Calculated properties

When the reaction SiH3(NiPr2) → SiH3* + NiPr2* (dissociative adsorption) on bare InAs(110) (1.57 nm² cell) is calculated with transition-state theory on rev-vdW-DF2//r2SCAN+rVV10 (remark: r2SCAN+rVV10 missed its lab check on barriers; a lower path may exist), the log k (base 10, s⁻¹) referenced to the adsorbed state, T = 100 °C is -5.8, the log k (base 10, s⁻¹) referenced to the adsorbed state, T = 200 °C is -2.0, the log k (base 10, s⁻¹) referenced to the adsorbed state, T = 300 °C is 0.5 and the log k (base 10, s⁻¹) referenced to the adsorbed state, T = 400 °C is 2.3. We ran HSE on a near-interface As dangling bond backed by Al, Ga and In (one each) in an Al₂O₃ on As-terminated In₀.₅Ga₀.₅As(001) stack (1.1 Å into the In0.5Ga0.5As from interface 1, the upper As-terminated (001) face of In0.5Ga0.5As against Al2O3, total charge 0, reaction: As-H + H2O → As-OH + H2) (remark: one path at one site in one model; an end point may not be fully relaxed; may include a change elsewhere in the stack; more than one step, with one saddle converged; not checked against measurements) and found that its Ea (forward) is 1.74 eV. When the etch step (*O)3Si(OSi(CH3)3) + HCl(g) → (*O)3SiCl + Si(CH3)3(OH)(g) (HCl replacing OSi(CH3)3) on a-SiO₂ with 2.1 OSiMe3/nm² and 2.1 OH/nm² (Si center with Si-O distances of 1.59, 1.61, 1.65 and 1.65 Å before reaction, 1.59 Å bond cleaved, 1.45 nm² simulation cell) is calculated with r2SCAN+rVV10 (remark: this method missed its lab check on barriers; a higher saddle may lie on the way; one patch of a glass that a learned potential made; one site of one small amorphous model; the saddle covers only a later part of the step; the saddle covers only part of the step), the ΔE‡_rev (adsorbed products → TS) is 0.83 eV. When one H sitting in an O vacancy of amorphous In-Al oxide having In:Al = 2:1 (mean value over the sites) is calculated with HISS (remark: a learned potential made the glass; not checked against measurements; in r2SCAN it would probably ionise first at some sites), the lowest single-jump barrier, M–H → M′–H, charge +1 is 1.26 eV. When the recoil ejection of Zn from the surface of bare (101̄0) surface of wurtzite ZnO (velocity given to the Zn atom at 25° from the outward normal, random unshadowed azimuth, Zn-O bonds to the surface: 3, 0.34 Å beneath the highest atom, 1.34 nm² cell, T = 0 K) is calculated with r2SCAN+rVV10 on r2SCAN geometries (remark: not checked against measurements), the neutral Zn removal energy at frozen geometry is 6.67 eV. When substitutional Ir on the Si site (IrSi) in Ni₃Si [Pm3̄m] (chemical potentials bounded by the elemental phases or spontaneous vacancy formation, competing compounds not considered) is calculated with RPBE on r2SCAN geometries (remark: not checked against measurements), the defect formation energy of dissolved Ir, Ni-rich chemical potentials, bulk Ir reference is 1.02 eV and the defect formation energy of dissolved Ir, Si-rich chemical potentials, bulk Ir reference is 2.73 eV. We ran LDA on r2SCAN+rVV10 geometries on FE Hf₀.₅Zr₀.₅O₂(001) (Pca2_1) between Si-terminated CoSi₂(001) plates with no voltage across them (8 cation planes thick, ordered alloy, fluorite-type CoSi2 strained to fit the film, abrupt single-domain model, polarization counted from cubic fluorite, with 1/2 O added and 1/2 H added for each outermost cation at its top interface, polarized away from the top interface) (remark: not checked against measurements; the electrode is strained by up to 5.1%; an electrode reconstructed) and found that its Φn(top interface) − Φn(stoichiometric top interface) is 0.78 eV. We ran r²SCAN on the 24 In atoms in amorphous In-Zn oxide (In:Zn = 1:2) (defect-free, quenched sample 7) (remark: such values missed their lab check, which had only other elements; a learned potential made the glass) and found that its site-averaged absolute value of C_Q for ¹¹⁵In (all In sites) is 191 MHz, its average absolute nuclear quadrupole coupling constant (C_Q) of ¹¹⁵In for the 8 sites with 5-fold oxygen coordination is 189 MHz and its average absolute nuclear quadrupole coupling constant (C_Q) of ¹¹⁵In for the 16 sites with 6-fold oxygen coordination is 192 MHz. When the gas-phase dissociative electron attachment e⁻ + VEtCl3 → VCl3 + C2H5⁻ is calculated with CCSD(T)//ωB97X-D3(BJ) (remark: not checked against measurements; some of this molecule's thresholds have a large triples correction), the 0 K thermochemical limit for the reaction is 2.13 eV. We ran RPBE//rev-vdW-DF2 on the reaction Hf(N(CH3)2)(NH2)(Cp)* → Hf(NH2)(Cp)* + N(CH3)2* on Hf/N-terminated HfN(100) and found that its energy barrier for the surface reaction from the adsorbed initial state is 1.09 eV. We ran HSE06//r2SCAN+rVV10 on the removal of one surface atom as C(g) on diamond(111), with one H on each top C atom, after adsorbing 9.1 O per nm² (A = 0.88 nm² per surface cell) (remark: not checked against measurements; an upper bound) and found that its removal energy at the easiest site found, with any ligands taken from the surface is 12.69 eV. We ran r2SCAN on r2SCAN+rVV10 geometries on a Co atom (bonded to 5 C and Co; one of 2 alike) of intact adsorbed dicobalt hexacarbonyl tert-butylacetylene on surface-hydroxylated m-ZrO₂(1̄11) (4.5 OH_br/nm²) (0.75 nm⁻² coverage) (remark: at best metastable, as a reacted form is lower) and found that its Bader effective charge of cobalt in the ground state is 0.55 e and its range of initial-state Co 2p3/2 core-level shifts among like atoms (max − min) is 0.15 eV. When an adsorbed Mn monomer on Al(111) stretched biaxially by 1.5% is calculated with r2SCAN+rVV10, the dTS(ad–Al), shortest, lowest-barrier hop is 2.59 Å, the adatom height at the transition state of the easiest hop, relative to the clean surface's outermost atom is 2.01 Å, the q_Bader at the saddle point of the easiest hop is -0.13 e and the magnitude of the adatom's Hirshfeld spin moment at the transition state of the lowest-barrier hop is 4.73 Bohr magnetons. We ran HSE on substitutional Y on the Zr site (YZr) in zircon-type ZrSiO₄ (charge +1, spin 1, about C1 symmetry, nucleus: Zr with 8 O at 2.06 to 2.31 Å, 7.08 Å from the atom with the most spin) (remark: the isotropic part is numerically unsure by about 3 MHz; the isotropic part lacks core polarization) and found that its zirconium-91 principal hyperfine coupling (smallest in magnitude) is 5.53 MHz, its A(⁹¹Zr) principal value (middle in magnitude) is 5.74 MHz and its A(⁹¹Zr) principal value (largest in magnitude) is 6.44 MHz. We ran HSE on Be on In's site in bixbyite In2O3 [Ia-3] (charge 0, spin 1/2, on the In site with 6 O at a mean 2.19 Å, about C1 symmetry, nucleus: In with 6 O at 2.14 to 2.28 Å, 2.25 Å from the atom with the most spin) (remark: a lower, rearranged state exists; the isotropic part lacks core polarization) and found that its ¹¹⁵In isotropic hyperfine constant is -70.5 MHz and its ¹¹⁵In anisotropic HF coupling A_aniso (A∥ = A_iso + 2A_aniso) is -1.98 MHz. When Zn₂SnO₄ (P₄₁₂₂):Zr_Zn 6.25%, 1.5×10²¹ cm⁻³ (neutral dopant in a periodic supercell, site coordinated by 6 O, undoped r2SCAN lattice parameters, site symmetry 2, without SOC) is calculated with TASK on r2SCAN geometries (remark: the same calculation in HSE06 missed its lab check; another form is close in energy, and other methods may prefer it), the Fermi level position above the VBM is 4.549 eV, the absorption-edge blueshift is 1.656 eV, the electron optical effective mass is 0.703 m_0 and the plasma energy Ep without background dielectric screening is 2.46 eV.